{"compound": "low-density amorphous InGaZnO₄ (5.24 g/cm³)", "system": "O atom (bonded to 2 In and 1 Zn; 3.60 Å from the defect) at an O vacancy (charge 0; the missing O was bonded to 2 In and 2 Zn; nearest metals In at 1.7 Å, Zn at 1.9 Å, In at 2.1 Å, Zn at 2.1 Å and Ga at 3.4 Å)", "method": "r2SCAN meta-GGA", "remark": "not checked against measurements; a learned potential made the glass; with the core hole its sign may differ", "initial-state O 1s core-level binding energy shift relative to the O average in the defect-free film [eV]": -1.07, "O 1s binding energy shift without final-state effects, relative to the same atom in the absence of the defect [eV]": -0.33}
{"compound": "In₂O₃ with an amorphous structure", "system": "O atom (neighbours In at 2.06 Å (which has 5 O), In at 2.07 Å (6 O), In at 2.12 Å (6 O)), defect-free quenched configuration #4", "method": "r2SCAN meta-GGA", "remark": "not checked against measurements; a learned potential made the glass", "initial-state O 1s core-level binding energy shift relative to the O average in the defect-free film [eV]": -0.53}
{"compound": "amorphous In-Ga-Zn oxide (In:Ga:Zn = 4:1:1)", "system": "O atom (bonded to 2 In and 1 Ga; 2.68 Å from the defect) at an O vacancy holding two H (charge +2; as one H on metal and a hydroxyl; the missing O was bonded to 3 In and 1 Ga; nearest metals In at 2.2 Å, In at 2.2 Å, In at 2.3 Å, Ga at 2.4 Å and In at 3.1 Å)", "method": "r2SCAN meta-GGA", "remark": "not checked against measurements; a learned potential made the glass; without the cell's charged background, about 0.2 eV higher per unit of positive charge; with the core hole its sign may differ", "initial-state O 1s core-level binding energy shift relative to the O average in the defect-free film [eV]": 0.02, "O 1s binding energy shift without final-state effects, relative to the same atom in the absence of the defect [eV]": 0.27}
{"compound": "amorphous multicomponent oxide with In, Ga and Zn cations in a mole ratio of 4:2:3", "system": "O atom (bonded to 1 In, 1 Ga and 1 Zn; 3.49 Å from the defect) at interstitial H (charge -1; as H on metal; nearest metals In at 1.8 Å, Zn at 1.8 Å, Ga at 2.8 Å, In at 2.9 Å and Zn at 3.0 Å)", "method": "r2SCAN meta-GGA", "remark": "not checked against measurements; a learned potential made the glass; usually not the lowest form at this charge; without the cell's charged background, about 0.2 eV higher per unit of positive charge; with the core hole its sign may differ", "initial-state O 1s core-level binding energy shift relative to the O average in the defect-free film [eV]": -0.05, "O 1s binding energy shift without final-state effects, relative to the same atom in the absence of the defect [eV]": -0.05}